Computed values

YNi2Si2 (P4/nmm) was studied in r²SCAN, where its rigidity modulus equals 77 GPa and its elastic modulus (E) equals 196 GPa.
Al5WO9 (P-3, No. 147) was studied in r²SCAN, where its rigidity modulus equals 165 GPa and its elastic modulus (E) equals 410 GPa.
Within r²SCAN, Co23B6 (Fm-3m) is found to have a rigidity modulus of 82 GPa and an elastic modulus (E) of 221 GPa.
Within r²SCAN, ZrBeSi (P6_3/mmc, No. 194) is found to have a rigidity modulus of 123 GPa and an elastic modulus (E) of 288 GPa.
Within r²SCAN, In3Zr4SnTe4 (Pmmm) is found to have a rigidity modulus of 53 GPa and an elastic modulus (E) of 132 GPa.
Within r²SCAN, Pa2HfSiN2 (I41/amd) is found to have a rigidity modulus of 103 GPa and an elastic modulus (E) of 265 GPa.
Hf8Ga4N (P4/mmm, No. 123) was studied in r²SCAN, where its rigidity modulus equals 60 GPa and its elastic modulus (E) equals 156 GPa.
Within r²SCAN, CaTi3N4 (R-3m, No. 166) is found to have a rigidity modulus of 172 GPa and an elastic modulus (E) of 416 GPa.
Within r²SCAN, Ta4NiP (P4/nbm, No. 125) is found to have a rigidity modulus of 148 GPa and an elastic modulus (E) of 369 GPa.
Within r²SCAN, ZnSiTeO6 (P312, No. 149) is found to have a rigidity modulus of 75 GPa and an elastic modulus (E) of 196 GPa.
perovskite SrTaO2N (I4/mcm) was studied in r²SCAN, where its rigidity modulus equals 133 GPa and its elastic modulus (E) equals 325 GPa.
DyCu2Si2 (I4/mmm) was studied in r²SCAN, where its rigidity modulus equals 81 GPa and its elastic modulus (E) equals 200 GPa.